Compound  Space group  System  Theory  E_vac − E_CBM [eV]
As2O3  -  sheet  DFT-PBEsol  2.41
GaAl2PSb2(100) surface  #44  d_slab = 10.5 Å  DFT-PBEsol  4.41
PbSnPo2(10-10) surface  #166  d_slab = 8.0 Å  hybrid DFT (HSE06)  3.93
HgZnSeTe(11-20) surface  #156  d_slab = 8.6 Å  hybrid DFT (HSE06)  3.97
Bi5SbS2Te7  Cm  sheet, 1 layer  HISS  4.45
Y2ScN3(010) surface  #71  d_slab = 7.1 Å  hybrid DFT (HSE06)  2.50
IrAsTe(001) surface  #14  d_slab = 12.4 Å  hybrid DFT (HSE06)  4.47
CaMgGe(001) surface  #62  d_slab = 4.1 Å  MS-B86bl  1.99